Simulation summary

According to r2SCAN+rVV10, monoclinic U(C2O4)2·2H2O in #15 has a U magnetic moment of 1.75 μ_B.